cuprous ferrite (CuFeO<sub>2</sub>) (P6<sub>3</sub>/mmc), spiral magnetic structure, 90° turn angle by DFT-PBEsol -> mean distance to the nearest neighbour 1.864 Å
C<sub>4</sub>H<sub>8</sub>N<sub>2</sub>O<sub>2</sub>Se (P-1), under biaxial strain of +1% in the (010) plane, other dimensions fixed by HSE06+D3 -> mean distance to the nearest neighbour 1.168 Å, shortest distance from Se to its first shell of neighbours 1.890 Å, longest distance from Se to its first shell of neighbours 1.932 Å
In<sub>4</sub>Sc<sub>2</sub>Te<sub>3</sub>S<sub>5</sub> (Pm), +1.5% shear deformation between [100] and [010] by r²SCAN+D3(BJ) -> mean distance to the nearest neighbour 2.570 Å, shortest distance from Sc to its first shell of neighbours 2.501 Å, longest distance from Sc to its first shell of neighbours 2.997 Å
AlGeS3 (P-31m), on the lattice of InGeS3 by r²SCAN+D3(BJ) -> mean distance to the nearest neighbour 2.324 Å, mean distance from the Al site to its 6 nearest neighbours 2.515 Å
MoWO<sub>6</sub>, isolated sheet, +1% in-plane biaxial strain by DFT-r2SCAN -> mean distance to the nearest neighbour 1.777 Å, height between the outermost atoms 6.281 Å, shortest distance from O to its first shell of neighbours 1.669 Å, longest distance from O to its first shell of neighbours 2.069 Å
Ir<sub>5</sub>Ag<sub>4</sub> (I4/mmm), in the Ag<sub>4</sub>Cu<sub>5</sub> lattice by DFT-r2SCAN -> mean distance to the nearest neighbour 2.621 Å, mean distance from the Ir site to its first shell of neighbours 2.804 Å
La5InSe4 (I4/m), +2% uniaxial strain along [110], other dimensions held by DFT-r2SCAN -> mean distance to the nearest neighbour 3.092 Å, shortest distance from La to its first shell of neighbours 3.085 Å, longest distance from La to its first shell of neighbours 3.206 Å
Pd3TeSSe4 (P3m1), +1.5% biaxial strain in the (0001) plane, other dimensions held by r²SCAN+D3(BJ) -> mean distance to the nearest neighbour 2.542 Å, shortest distance from Pd to its first shell of neighbours 2.494 Å, longest distance from Pd to its first shell of neighbours 2.632 Å
ZrSn2PtS8 (P3m1), +3% uniaxial strain along [1-100], other dimensions held by r²SCAN+rVV10 -> mean distance to the nearest neighbour 2.528 Å, shortest distance from S to its first shell of neighbours 2.416 Å, longest distance from S to its first shell of neighbours 2.607 Å
Sn<sub>5</sub>Au<sub>6</sub> (C2/c), under biaxial strain of +1.5% in the (001) plane, other dimensions fixed by DFT-r2SCAN -> mean distance to the nearest neighbour 2.810 Å, shortest distance from Sn to its first shell of neighbours 2.763 Å, longest distance from Sn to its first shell of neighbours 3.098 Å
Fe<sub>2</sub>La<sub>3</sub>O<sub>3</sub>P<sub>2</sub> (I4/mmm), +3% shear deformation between [100] and [001] by DFT-r2SCAN -> mean distance to the nearest neighbour 2.214 Å, shortest distance from P to its first shell of neighbours 1.853 Å, longest distance from P to its first shell of neighbours 1.853 Å
GaYO<sub>3</sub> (P4mm), in the BiGaO<sub>3</sub> lattice by HSE06+D3 -> mean distance to the nearest neighbour 1.964 Å, mean distance from the Y site to its 4 nearest neighbours 2.250 Å